Calculated properties

Crystal; System; Theory; Remark; Result
Mo–F bond scission of MoF* to Mo* + F* over Mo(110); -; harmonic transition-state theory on optB88-vdW//rev-vdW-DF2; the same calculation in rev-vdW-DF2 missed its lab check on barriers; "log10 of the forward rate constant in s⁻¹ (200 °C) 6.8; log10 of the forward rate constant in s⁻¹ (300 °C) 7.8; log10 of the forward rate constant in s⁻¹ (400 °C) 8.5; log10 of the backward rate constant in s⁻¹ (300 °C, per site at unit coverages) 9.3"
conversion of the ring species cyclo[C(CHC)CHCHCHCH]* to cyclo[C(CHC)CCHCHCH]* with release of H* onto Ru(0001); -; harmonic transition-state theory on RPBE//rev-vdW-DF2; -; "log10 of the forward rate constant in s⁻¹ (200 °C) 0.8; log10 of the forward rate constant in s⁻¹ (300 °C) 3.0; log10 of the forward rate constant in s⁻¹ (400 °C) 4.5; log10 of the backward rate constant in s⁻¹ (300 °C, per site at unit coverages) 7.6"
the reaction RhF6* → RhF5* + F* on Rh(111); -; harmonic transition-state theory on optB88-vdW//rev-vdW-DF2; the same calculation in rev-vdW-DF2 missed its lab check on barriers; "log10 of the forward rate constant in s⁻¹ (200 °C) 9.8; log10 of the forward rate constant in s⁻¹ (300 °C) 10.4; log10 of the forward rate constant in s⁻¹ (400 °C) 10.7; log10 of the backward rate constant in s⁻¹ (300 °C, per site at unit coverages) 0.1; log10 of the reaction probability per collision from the gas (300 °C) 0.0"
Al–acac bond scission (Al(acac)Cl2* → AlCl2* + acac*) over Al/Ni-terminated NiAl(110); acac: acetylacetonate; harmonic transition-state theory on optB88-vdW//rev-vdW-DF2; the same calculation in rev-vdW-DF2 missed its lab check on barriers; "log10 of the forward rate constant in s⁻¹ (200 °C) 5.9; log10 of the forward rate constant in s⁻¹ (300 °C) 7.3; log10 of the forward rate constant in s⁻¹ (400 °C) 8.2; log10 of the backward rate constant in s⁻¹ (300 °C, per site at unit coverages) 10.7; log10 of the reaction probability per collision from the gas (300 °C) -1.1"
surface reaction MoO2Cl(ads) → MoO2(ads) + Cl(ads) on the Mo/N-terminated (001) plane of β-Mo2N; -; harmonic transition-state theory on RPBE//rev-vdW-DF2; -; "log10 of the forward rate constant in s⁻¹ (200 °C) 7.7; log10 of the forward rate constant in s⁻¹ (300 °C) 8.6; log10 of the forward rate constant in s⁻¹ (400 °C) 9.3; log10 of the backward rate constant in s⁻¹ (300 °C, per site at unit coverages) 5.9"
the reaction SiHBr* → SiBr* + H* on Si-terminated TaSi2(10-12); -; harmonic transition-state theory on optB88-vdW//rev-vdW-DF2; "the same calculation in rev-vdW-DF2 missed its lab check on barriers; the surface itself rearranges"; "log10 of the forward rate constant in s⁻¹ (200 °C) 11.4; log10 of the forward rate constant in s⁻¹ (300 °C) 11.7; log10 of the forward rate constant in s⁻¹ (400 °C) 11.9"
the reaction CH2CHCHCH* → CHCHCHCH* + H* on Si-terminated hexagonal MoSi2(10-11); -; harmonic transition-state theory on r²SCAN+rVV10//rev-vdW-DF2; "the same calculation in rev-vdW-DF2 missed its lab check on barriers; the barrier may be far too high, as the path may not begin at the reactant's lowest pose"; "log10 of the forward rate constant in s⁻¹ (200 °C) 5.9; log10 of the forward rate constant in s⁻¹ (300 °C) 7.1; log10 of the forward rate constant in s⁻¹ (400 °C) 7.9; log10 of the backward rate constant in s⁻¹ (300 °C, per site at unit coverages) 4.1"
the reaction IrCp(CO)2* + O* → IrCp(CO)* + CO2* on Ir(111); -; harmonic transition-state theory on rev-vdW-DF2; "this method missed its lab check on barriers; only an estimate, as no saddle converged"; "log10 of the forward rate constant in s⁻¹ (200 °C, per site at unit coverages) 4.7; log10 of the forward rate constant in s⁻¹ (300 °C, per site at unit coverages) 6.3; log10 of the forward rate constant in s⁻¹ (400 °C, per site at unit coverages) 7.4"
AlBr2I_ad → AlBrI_ad + Br_ad on Al-terminated γ-TiAl (110); -; harmonic transition-state theory on optB88-vdW//rev-vdW-DF2; the same calculation in rev-vdW-DF2 missed its lab check on barriers; "log10 of the forward rate constant in s⁻¹ (200 °C) 11.8; log10 of the forward rate constant in s⁻¹ (300 °C) 11.9; log10 of the forward rate constant in s⁻¹ (400 °C) 12.0; log10 of the backward rate constant in s⁻¹ (300 °C, per site at unit coverages) 11.8; log10 of the reaction probability per collision from the gas (300 °C) 0.0"
reaction Al(acac)Cl* → AlCl* + acac* on Al-terminated RuAl(100); acac: acetylacetonate; harmonic transition-state theory on optB88-vdW//rev-vdW-DF2; the same calculation in rev-vdW-DF2 missed its lab check on barriers; "log10 of the forward rate constant in s⁻¹ (200 °C) -4.4; log10 of the forward rate constant in s⁻¹ (300 °C) -0.9; log10 of the forward rate constant in s⁻¹ (400 °C) 1.6; log10 of the backward rate constant in s⁻¹ (300 °C, per site at unit coverages) 12.2"
cleavage of CHCHCCHCH* into CHCHC* and C2H2* on δ-Ni2Si(100) terminated by Ni (axis convention b < a < c); -; harmonic transition-state theory on optB88-vdW//rev-vdW-DF2; the same calculation in rev-vdW-DF2 missed its lab check on barriers; "log10 of the forward rate constant in s⁻¹ (200 °C) -2.1; log10 of the forward rate constant in s⁻¹ (300 °C) 0.5; log10 of the forward rate constant in s⁻¹ (400 °C) 2.3; log10 of the backward rate constant in s⁻¹ (300 °C, per site at unit coverages) 4.3"
SiF3I(a) → SiF2I(a) + F(a) on the Si-terminated (111) face of TiSi2, Strukturbericht C54; -; harmonic transition-state theory on rev-vdW-DF2; "this method missed its lab check on barriers; a lower path, on which other bonds change too, may exist; only an estimate, as no saddle converged"; "log10 of the forward rate constant in s⁻¹ (200 °C) 3.9; log10 of the forward rate constant in s⁻¹ (300 °C) 5.4; log10 of the forward rate constant in s⁻¹ (400 °C) 6.3; log10 of the backward rate constant in s⁻¹ (300 °C, per site at unit coverages) 1.7; log10 of the reaction probability per collision from the gas (300 °C) -8.4"